We ran DFT (PBE) on CeEuAl2O6 [Fm-3m] and found that its bulk modulus is 191 GPa.

When KF3 [Pnma] is calculated with r2SCAN+rVV10, the bulk modulus is 28 GPa.

We ran DFT (r2SCAN) on CrMo3N4 [Pm] and found that its bulk modulus is 318 GPa.

We ran DFT (r2SCAN) on Na3Co3Ge2O10 [C2/m] and found that its bulk modulus is 110 GPa.

We ran DFT (r2SCAN) on Pd$_2$AuSn$_6$ [Immm] and found that its bulk modulus is 85 GPa.

We ran DFT (r2SCAN) on Mg$_3$Ti$_6$C$_2$N$_7$ [I4$_1$/a] and found that its bulk modulus is 229 GPa.

When Cs2NaTlF6 [Fm-3m] is calculated with DFT (r2SCAN), the bulk modulus is 40 GPa.

When Tl$_2$WO$_4$ [C2] is calculated with r2SCAN+rVV10, the bulk modulus is 28 GPa.